First-principles data

At the r2SCAN level, CaZn5S4Te2 (P3m1) shows a volume of 24 Å^3/atom.
According to PET-MAD-S 1.6+D3(BJ) (machine-learned potential), Hf2PtS5Se (P3m1) (-1% uniaxial strain along [1-100]) has a volume of 21 Å^3/atom.
At the HSE06 level, cubic beryllium zinc telluride BeZn$_3$Te$_4$ (P$\bar{4}$3m) (+1.5% biaxial strain in the (111) plane) shows a calculated VBM–CBM gap of 2.5 eV.
At the r2SCAN level, cubic intermetallic TaHfWMo (F$\bar{4}$3m) (on the lattice of TaNbWMo) shows a density of states N(E) averaged over approximately E$_F$ ± 0.2 eV of 1.057 states/eV per atom, a ⟨v$_F$⟩ of 5.938 10⁵ m/s, a direction-averaged ω$_p$ of 8.421 eV and a direction-averaged ρλ of 4.939 10⁻¹⁶ Ω m².
According to LDA, monoclinic TlSeS (P2$_1$/c) (remark: doubtful: it includes the strain energy of another functional's geometry) has a ΔH$_f$ of 0.0 eV per atom.
According to PBEsol, orthorhombic SnSi$_2$O$_6$ (Ima2) has a lowest optical phonon frequency at Γ (imaginary shown as negative) of -60.26 cm^-1.
At the LDA level, cubic Mg$_2$SiS$_4$ (Fd$\bar{3}$m) (remark: doubtful) shows an average electronic part of the relative permittivity of 6.146 and a polarization-averaged long-wavelength refractive index of 2.479.
At the MS-B86bl level, trigonal CV$_2$ (P$\bar{3}$m1) (-2.4% uniaxial strain along [11-20]) (remark: doubtful) shows a ⟨v$_F$⟩ of 2.307 10⁵ m/s.